2H-MoS2 (space group P63/mmc), C on S's site next to Ti on Mo's site, 2H polytype, at the measured lattice, charge 0, atom: S with 1 C at 2.01 Å, 2 Mo at 2.42 Å and 1 Ti at 2.43 Å, 2.0 Å from the defect
functional: DFT-r2SCAN
ground-state q_Bader(S): -0.45 e
S Bader charge variation ΔQ with respect to the perfect lattice: 0.18 e

zinc-blende boron nitride, pair made of a silicon-for-boron substitution and a sulfur-for-nitrogen substitution (Si_B–S_N), charge 0, atom: S with 3 B at 1.78 to 1.79 Å and 1 Si at 2.12 Å, part of the defect
functional: DFT-r2SCAN
ground-state q_Bader(S): -1.43 e

zinc-blende ZnS, aluminum-for-zinc substitution (Al_Zn), charge +1, atom: S with 1 Al at 2.27 Å and 3 Zn at 2.40 Å, 2.3 Å from the defect
functional: DFT-r2SCAN
ground-state q_Bader(S): -1.17 e
S Bader charge variation ΔQ with respect to the perfect lattice: -0.23 e

4H-silicon carbide, pair made of a sulfur-for-carbon substitution and a magnesium-for-silicon substitution (S_C–Mg_Si), 4H polytype, charge 0, on the Si site with 4 C at 1.88 to 1.89 Å and the C site with 4 Si at 1.89 Å, atom: S with 3 Si at 2.15 to 2.16 Å and 1 Mg at 2.34 Å, part of the defect
functional: DFT-r2SCAN
ground-state q_Bader(S): -1.58 e